ordered Cd₀.₇₅Hg₀.₂₅S₀.₂₅Se₀.₇₅ (Pm)
functional: DFT (r2SCAN)
formation energy: -0.6 eV atom⁻¹

Zr₆PtSn (Pm3̄)
functional: r2SCAN+rVV10
formation energy: -0.5 eV atom⁻¹

LaRuZn4 (F-43m)
functional: DFT-PBEsol
formation energy: -0.2 eV atom⁻¹

WMoRu₅Ir (C2)
functional: MACE-MPA-0 (machine-learned potential)
formation energy: -0.1 eV atom⁻¹

ordered Cd₀.₆Mg₀.₄S₀.₆Te₀.₄ (I4̄m2)
functional: PET-OMAD-S (machine-learned potential)
formation energy: -0.7 eV atom⁻¹

Ta₅CuAl₄ (P4/mmm)
functional: DFT-PBEsol
formation energy: -0.2 eV atom⁻¹

Cs₂MnF₂I₄ (I4/mmm)
functional: BEEF-vdW
formation energy: -1.7 eV atom⁻¹

ordered TiS₀.₅Se₁.₅ (Pm)
functional: rev-vdW-DF2
formation energy: -1.2 eV atom⁻¹

RuMo₅Cu₂ (P6̄m2)
functional: DFT (r2SCAN)
remark: doubtful: it includes the strain energy of another functional's geometry
formation energy: 0.4 eV atom⁻¹

HfZrTiS6 (Cm)
functional: r2SCAN+D3(BJ)
formation energy: -1.8 eV atom⁻¹

K₂SnI₆ (Fm3̄m)
functional: PET-MAD-S 1.6 (machine-learned potential)
formation energy: -1.1 eV atom⁻¹

Sc7Ge2Te2 (Imm2)
functional: DFT (LDA)
remark: doubtful: it includes the strain energy of another functional's geometry
formation energy: -0.9 eV atom⁻¹